Simulation summary

hydroxylated α-cristobalite SiO2(101) with 4.9 single silanols per nm², reaction O-Hf(NEt2)3* + H2O + H2O → O-Hf(NEt2)2(OH)* + HNEt2 + H2O (co-reactant's ligand exchange; following O-H* + Hf(NEt2)4 → O-Hf(NEt2)3* + HNEt2; the grafted Hf is bonded to one O and one OH of the surface), 1.63 nm² surface cell by r²SCAN+rVV10 => H-O distance at the transition state (a bond that the reaction forms) 1.49 Å, H-N distance at the transition state (a bond that the reaction forms) 1.47 Å, Hf-O distance at the transition state (a bond that the reaction forms) 2.23 Å, O-H distance at the transition state (a bond that the reaction breaks, shorter of two) 1.03 Å, O-H distance at the transition state (a bond that the reaction breaks, longer of two) 1.09 Å, Hf-N distance at the transition state (a bond that the reaction breaks) 2.15 Å
OH-terminated wz-CoO(0001), 5.7 bridge-bonded OH per nm², a model for cobalt's native oxide, reaction O-H* + Hf(OiPr)4 → O-Hf(OiPr)3* + iPrOH (Hf(OiPr)4 = tetraisopropoxohafnium), 1.40 nm² supercell by r²SCAN+rVV10 => H-O distance at the transition state (a bond that the reaction forms) 1.14 Å, Hf-O distance at the transition state (a bond that the reaction forms) 2.20 Å, O-H distance at the transition state (a bond that the reaction breaks) 1.30 Å, Hf-O distance at the transition state (a bond that the reaction breaks) 2.20 Å, lower bound on the transition state's imaginary frequency 774 cm-1, zero-point correction to the transition-state energy (relative to the separated reactants) -0.06 eV
amorphous HfO2 with 6.7 OH per nm², reaction O-H* + Si(nPr)(OMe)3 → O-Si(nPr)(OMe)2* + MeOH (Si(nPr)(OMe)3 = trimethoxy(propyl)silane), 1.19 nm² cell by r²SCAN+rVV10 (remark: one patch of a glass that a learned potential made) => H-O distance at the transition state (a bond that the reaction forms) 1.19 Å, Si-O distance at the transition state (a bond that the reaction forms) 1.64 Å, O-H distance at the transition state (a bond that the reaction breaks) 1.24 Å, Si-O distance at the transition state (a bond that the reaction breaks) 1.88 Å, lower bound on the transition state's imaginary frequency 472 cm-1, zero-point correction to the transition-state energy (relative to the separated reactants) 0.02 eV
amorphous Ta2O5 with 4.7 OH per nm², reaction O-H* + MoOF4 → O-MoF4(OH)*, 1.27 nm² cell by r²SCAN+rVV10 (remark: one patch of a glass that a learned potential made; other bonds change too; the slab has a lower form) => H-O distance at the transition state (a bond that the reaction forms) 1.12 Å, Mo-O distance at the transition state (a bond that the reaction forms) 1.82 Å, O-H distance at the transition state (a bond that the reaction breaks) 1.32 Å, lower bound on the transition state's imaginary frequency 349 cm-1